Relaxed structures from a DFT study of AlFI3 adsorbed on Al-terminated D023-ZrAl3(110)

They can include metastable forms and reference structures, such as a clean host or a free molecule. Learned potentials proposed many of the starting structures, and made any amorphous part.

A slab (Al67FI3Zr18), relaxed in rev-vdW-DF2 with the first 48 atoms held:
89
Lattice="12.1265 0 0 -0.2084 12.1247 0 0 0 27.5" pbc="T T F"
Al 6.063 0 6
Al 0.993 1.01 6
Al 8.05 2.021 6
Al 2.979 3.031 6
Al 10.036 4.042 6
Al 4.966 5.052 6
Al -0.104 6.062 6
Al 6.952 7.073 6
Al 1.882 8.083 6
Al 8.938 9.094 6
Al 3.869 10.104 6
Al 10.925 11.114 6
Al 3.529 0.505 7.417
Zr 10.662 1.439 7.417
Zr 5.437 2.602 7.417
Al 0.444 3.537 7.417
Al 7.502 4.546 7.417
Zr 2.508 5.481 7.417
Zr 9.41 6.644 7.417
Al 4.416 7.579 7.417
Al 11.474 8.588 7.417
Zr 6.481 9.523 7.417
Zr 1.256 10.685 7.417
Al 8.389 11.62 7.417
Al 6.063 0 8.834
Al 0.993 1.01 8.834
Al 8.05 2.021 8.834
Al 2.979 3.031 8.834
Al 10.036 4.042 8.834
Al 4.966 5.052 8.834
Al -0.104 6.062 8.834
Al 6.952 7.073 8.834
Al 1.882 8.083 8.834
Al 8.938 9.094 8.834
Al 3.869 10.104 8.834
Al 10.925 11.114 8.834
Zr 3.451 0.581 10.25
Al 10.584 1.516 10.25
Al 5.515 2.525 10.25
Zr 0.522 3.46 10.25
Zr 7.423 4.623 10.25
Al 2.43 5.558 10.25
Al 9.488 6.567 10.25
Zr 4.495 7.502 10.25
Zr 11.396 8.665 10.25
Al 6.403 9.599 10.25
Al 1.334 10.608 10.25
Zr 8.467 11.543 10.25
Al 8.048 2.014 11.569
Al 10.032 4.04 11.603
Al -0.1 6.067 11.588
Al 1.884 8.087 11.575
Al 3.872 10.105 11.585
Al 5.855 12.118 11.584
Al 1.002 1.029 11.723
Al 2.958 3.018 11.722
Al 4.969 5.056 11.701
Al 6.943 7.06 11.705
Al 8.95 9.107 11.71
Al 10.912 11.104 11.718
Zr 10.645 1.45 13.048
Zr 5.438 2.582 13.039
Zr 2.498 5.497 13.049
Zr 9.424 6.637 13.009
Zr 1.268 10.685 13.043
Zr 6.484 9.513 13.063
Al 3.458 0.57 13.431
Al 7.45 4.602 13.386
Al 11.422 8.645 13.388
Al 8.457 11.543 13.415
Al 0.466 3.512 13.454
Al 4.516 7.491 13.487
Al 8.034 1.988 14.204
Al 1.895 8.095 14.214
Al 3.872 10.098 14.235
Al 5.851 12.11 14.234
Al 12.005 6.102 14.302
Al 9.999 4.045 14.351
Al 0.989 1.034 14.543
Al 2.955 3.028 14.543
Al 4.963 5.017 14.499
Al 8.972 9.086 14.519
Al 10.921 11.106 14.533
Al 7.026 7.037 14.6
F 9.76 4.082 16.268
I 11.763 6.613 17.308
I 7.447 6.454 17.495
Al 9.686 5.143 17.67
I 9.732 3.757 19.733

A slab (Al67FI3Zr18), relaxed in rev-vdW-DF2 with the first 48 atoms held:
89
Lattice="12.1265 0 0 -0.2084 12.1247 0 0 0 27.5" pbc="T T F"
Al 6.063 0 6
Al 0.993 1.01 6
Al 8.05 2.021 6
Al 2.979 3.031 6
Al 10.036 4.042 6
Al 4.966 5.052 6
Al -0.104 6.062 6
Al 6.952 7.073 6
Al 1.882 8.083 6
Al 8.938 9.094 6
Al 3.869 10.104 6
Al 10.925 11.114 6
Al 3.529 0.505 7.417
Zr 10.662 1.439 7.417
Zr 5.437 2.602 7.417
Al 0.444 3.537 7.417
Al 7.502 4.546 7.417
Zr 2.508 5.481 7.417
Zr 9.41 6.644 7.417
Al 4.416 7.579 7.417
Al 11.474 8.588 7.417
Zr 6.481 9.523 7.417
Zr 1.256 10.685 7.417
Al 8.389 11.62 7.417
Al 6.063 0 8.834
Al 0.993 1.01 8.834
Al 8.05 2.021 8.834
Al 2.979 3.031 8.834
Al 10.036 4.042 8.834
Al 4.966 5.052 8.834
Al -0.104 6.062 8.834
Al 6.952 7.073 8.834
Al 1.882 8.083 8.834
Al 8.938 9.094 8.834
Al 3.869 10.104 8.834
Al 10.925 11.114 8.834
Zr 3.451 0.581 10.25
Al 10.584 1.516 10.25
Al 5.515 2.525 10.25
Zr 0.522 3.46 10.25
Zr 7.423 4.623 10.25
Al 2.43 5.558 10.25
Al 9.488 6.567 10.25
Zr 4.495 7.502 10.25
Zr 11.396 8.665 10.25
Al 6.403 9.599 10.25
Al 1.334 10.608 10.25
Zr 8.467 11.543 10.25
Al 8.053 2.018 11.574
Al 10.035 4.041 11.607
Al -0.103 6.053 11.574
Al 1.884 8.084 11.585
Al 3.863 10.101 11.588
Al 5.858 12.123 11.561
Al 0.999 1.021 11.694
Al 2.968 3.022 11.696
Al 4.98 5.066 11.722
Al 6.941 7.054 11.722
Al 8.943 9.096 11.71
Al 10.903 11.101 11.728
Zr 5.449 2.589 13.013
Zr 2.507 5.494 13.044
Zr 6.46 9.525 13.043
Zr 10.638 1.449 13.073
Zr 9.431 6.629 13.053
Zr 1.24 10.687 13.06
Al 3.448 0.59 13.33
Al 0.531 3.467 13.343
Al 7.478 4.583 13.438
Al 4.481 7.515 13.423
Al 8.443 11.543 13.361
Al 11.399 8.653 13.453
Al -0.081 6.079 14.22
Al 1.887 8.091 14.234
Al 3.845 10.112 14.242
Al 5.82 12.107 14.22
Al 7.972 1.997 14.265
Al 10.088 4.075 14.369
Al 0.969 0.946 14.542
Al 5.002 5.054 14.539
Al 6.95 7.053 14.537
Al 8.921 9.087 14.516
Al 3.064 3.086 14.567
Al 10.942 11.077 14.683
Al 10.23 1.343 15.835
F 10.601 11.85 16.467
I 2.171 1.86 16.865
I 7.741 1.122 17.021
I 10.652 3.655 17.174

A slab (Al67FI3Zr18), relaxed in rev-vdW-DF2 with the first 48 atoms held:
89
Lattice="12.1265 0 0 -0.2084 12.1247 0 0 0 27.5" pbc="T T F"
Al 6.063 0 6
Al 0.993 1.01 6
Al 8.05 2.021 6
Al 2.979 3.031 6
Al 10.036 4.042 6
Al 4.966 5.052 6
Al -0.104 6.062 6
Al 6.952 7.073 6
Al 1.882 8.083 6
Al 8.938 9.094 6
Al 3.869 10.104 6
Al 10.925 11.114 6
Al 3.529 0.505 7.417
Zr 10.662 1.439 7.417
Zr 5.437 2.602 7.417
Al 0.444 3.537 7.417
Al 7.502 4.546 7.417
Zr 2.508 5.481 7.417
Zr 9.41 6.644 7.417
Al 4.416 7.579 7.417
Al 11.474 8.588 7.417
Zr 6.481 9.523 7.417
Zr 1.256 10.685 7.417
Al 8.389 11.62 7.417
Al 6.063 0 8.834
Al 0.993 1.01 8.834
Al 8.05 2.021 8.834
Al 2.979 3.031 8.834
Al 10.036 4.042 8.834
Al 4.966 5.052 8.834
Al -0.104 6.062 8.834
Al 6.952 7.073 8.834
Al 1.882 8.083 8.834
Al 8.938 9.094 8.834
Al 3.869 10.104 8.834
Al 10.925 11.114 8.834
Zr 3.451 0.581 10.25
Al 10.584 1.516 10.25
Al 5.515 2.525 10.25
Zr 0.522 3.46 10.25
Zr 7.423 4.623 10.25
Al 2.43 5.558 10.25
Al 9.488 6.567 10.25
Zr 4.495 7.502 10.25
Zr 11.396 8.665 10.25
Al 6.403 9.599 10.25
Al 1.334 10.608 10.25
Zr 8.467 11.543 10.25
Al 6.062 -0.001 11.589
Al 8.05 2.024 11.574
Al 10.035 4.045 11.586
Al 12.02 6.06 11.587
Al 1.884 8.083 11.585
Al 3.867 10.102 11.583
Al 1.01 1.026 11.715
Al 2.97 3.016 11.721
Al 4.978 5.061 11.719
Al 6.939 7.055 11.709
Al 8.946 9.101 11.703
Al 10.921 11.109 11.703
Zr 10.66 1.453 13.036
Zr 5.455 2.582 13.047
Zr 2.493 5.491 13.042
Zr 6.469 9.519 13.027
Zr 1.263 10.684 13.049
Zr 9.407 6.645 13.056
Al 3.484 0.557 13.429
Al 0.507 3.483 13.413
Al 7.44 4.598 13.41
Al 4.467 7.513 13.406
Al 8.482 11.526 13.438
Al 11.359 8.701 13.508
Al 8.064 2.012 14.223
Al 10.039 4.044 14.236
Al 12.015 6.076 14.235
Al 1.866 8.087 14.233
Al 3.873 10.096 14.232
Al 5.885 12.1 14.278
Al 1.019 1.038 14.513
Al 2.978 3.022 14.533
Al 4.969 5.05 14.527
Al 6.914 7.039 14.504
Al 8.863 9.068 14.618
Al 10.962 11.177 14.606
F 8.64 9.205 16.507
I 7.107 0.01 17.428
I 11.059 11.25 17.514
Al 8.659 10.332 17.869
I 8.36 9.061 19.98

A slab (Al67FI3Zr18), relaxed in rev-vdW-DF2 with the first 48 atoms held:
89
Lattice="12.1265 0 0 -0.2084 12.1247 0 0 0 27.5" pbc="T T F"
Al 6.063 0 6
Al 0.993 1.01 6
Al 8.05 2.021 6
Al 2.979 3.031 6
Al 10.036 4.042 6
Al 4.966 5.052 6
Al -0.104 6.062 6
Al 6.952 7.073 6
Al 1.882 8.083 6
Al 8.938 9.094 6
Al 3.869 10.104 6
Al 10.925 11.114 6
Al 3.529 0.505 7.417
Zr 10.662 1.439 7.417
Zr 5.437 2.602 7.417
Al 0.444 3.537 7.417
Al 7.502 4.546 7.417
Zr 2.508 5.481 7.417
Zr 9.41 6.644 7.417
Al 4.416 7.579 7.417
Al 11.474 8.588 7.417
Zr 6.481 9.523 7.417
Zr 1.256 10.685 7.417
Al 8.389 11.62 7.417
Al 6.063 0 8.834
Al 0.993 1.01 8.834
Al 8.05 2.021 8.834
Al 2.979 3.031 8.834
Al 10.036 4.042 8.834
Al 4.966 5.052 8.834
Al -0.104 6.062 8.834
Al 6.952 7.073 8.834
Al 1.882 8.083 8.834
Al 8.938 9.094 8.834
Al 3.869 10.104 8.834
Al 10.925 11.114 8.834
Zr 3.451 0.581 10.25
Al 10.584 1.516 10.25
Al 5.515 2.525 10.25
Zr 0.522 3.46 10.25
Zr 7.423 4.623 10.25
Al 2.43 5.558 10.25
Al 9.488 6.567 10.25
Zr 4.495 7.502 10.25
Zr 11.396 8.665 10.25
Al 6.403 9.599 10.25
Al 1.334 10.608 10.25
Zr 8.467 11.543 10.25
Al 6.065 0 11.585
Al 8.048 2.019 11.583
Al 10.035 4.041 11.589
Al -0.104 6.065 11.574
Al 1.882 8.086 11.586
Al 3.867 10.101 11.587
Al 1 1.018 11.703
Al 2.975 3.026 11.703
Al 4.983 5.067 11.715
Al 6.942 7.058 11.721
Al 8.95 9.102 11.719
Al 10.912 11.097 11.709
Zr 10.65 1.436 13.027
Zr 5.444 2.601 13.049
Zr 2.506 5.495 13.035
Zr 9.428 6.623 13.048
Zr 6.466 9.532 13.042
Zr 1.253 10.687 13.056
Al 0.537 3.443 13.438
Al 7.457 4.599 13.428
Al 4.479 7.524 13.413
Al 11.413 8.64 13.41
Al 8.44 11.554 13.406
Al 3.413 0.618 13.508
Al 6.047 0.004 14.233
Al 8.054 2.013 14.231
Al -0.09 6.054 14.223
Al 1.885 8.086 14.236
Al 3.861 10.118 14.235
Al 10.066 4.017 14.279
Al 4.992 5.08 14.513
Al 6.951 7.064 14.533
Al 8.942 9.092 14.527
Al 10.887 11.081 14.504
Al 0.919 0.984 14.619
Al 3.016 3.095 14.606
F 0.701 1.12 16.508
I 11.068 4.037 17.43
I 3.107 3.188 17.511
Al 0.715 2.249 17.869
I 0.432 0.977 19.982

A slab (Al67FI3Zr18), relaxed in rev-vdW-DF2 with the first 48 atoms held:
89
Lattice="12.1265 0 0 -0.2084 12.1247 0 0 0 27.5" pbc="T T F"
Al 6.063 0 6
Al 0.993 1.01 6
Al 8.05 2.021 6
Al 2.979 3.031 6
Al 10.036 4.042 6
Al 4.966 5.052 6
Al -0.104 6.062 6
Al 6.952 7.073 6
Al 1.882 8.083 6
Al 8.938 9.094 6
Al 3.869 10.104 6
Al 10.925 11.114 6
Al 3.529 0.505 7.417
Zr 10.662 1.439 7.417
Zr 5.437 2.602 7.417
Al 0.444 3.537 7.417
Al 7.502 4.546 7.417
Zr 2.508 5.481 7.417
Zr 9.41 6.644 7.417
Al 4.416 7.579 7.417
Al 11.474 8.588 7.417
Zr 6.481 9.523 7.417
Zr 1.256 10.685 7.417
Al 8.389 11.62 7.417
Al 6.063 0 8.834
Al 0.993 1.01 8.834
Al 8.05 2.021 8.834
Al 2.979 3.031 8.834
Al 10.036 4.042 8.834
Al 4.966 5.052 8.834
Al -0.104 6.062 8.834
Al 6.952 7.073 8.834
Al 1.882 8.083 8.834
Al 8.938 9.094 8.834
Al 3.869 10.104 8.834
Al 10.925 11.114 8.834
Zr 3.451 0.581 10.25
Al 10.584 1.516 10.25
Al 5.515 2.525 10.25
Zr 0.522 3.46 10.25
Zr 7.423 4.623 10.25
Al 2.43 5.558 10.25
Al 9.488 6.567 10.25
Zr 4.495 7.502 10.25
Zr 11.396 8.665 10.25
Al 6.403 9.599 10.25
Al 1.334 10.608 10.25
Zr 8.467 11.543 10.25
Al 8.048 2.024 11.579
Al 10.036 4.048 11.587
Al 12.017 6.062 11.587
Al 1.88 8.081 11.586
Al 3.868 10.101 11.573
Al 5.856 12.123 11.597
Al 1.013 1.028 11.722
Al 2.967 3.011 11.724
Al 4.968 5.05 11.7
Al 6.943 7.058 11.701
Al 8.952 9.104 11.704
Al 10.925 11.114 11.698
Zr 10.656 1.464 13.038
Zr 2.486 5.485 13.04
Zr 6.478 9.518 13.011
Zr 1.276 10.676 13.043
Zr 5.452 2.578 13.051
Zr 9.398 6.655 13.07
Al 3.49 0.548 13.444
Al 0.504 3.479 13.422
Al 4.485 7.502 13.391
Al 8.457 11.547 13.402
Al 7.42 4.626 13.461
Al 11.381 8.676 13.473
Al 8.056 2.022 14.223
Al 10.029 4.055 14.239
Al 12.009 6.074 14.238
Al 1.877 8.08 14.234
Al 3.885 10.078 14.216
Al 5.887 12.081 14.312
Al 1.012 1.025 14.539
Al 2.969 3.012 14.542
Al 4.936 5.03 14.486
Al 10.951 11.159 14.477
Al 6.914 7.096 14.578
Al 8.909 9.12 14.605
F 8.817 9.408 16.502
I 6.248 7.396 17.449
I 6.281 11.71 17.37
Al 7.632 9.558 17.805
I 8.836 9.624 19.977
